Task: estimate the LDA result for ordered AlTe<sub>0.25</sub>Se<sub>0.25</sub>S<sub>0.5</sub> in Pm.
Answer: electron effective mass 0.50 m_e

Q: What does PBEsol give for ScGaO<sub>3</sub> in C2/m?
A: The shortest bond length from O to its first coordination sphere is 1.837 angstrom and the maximum distance from O to its first-shell neighbors is 2.086 angstrom.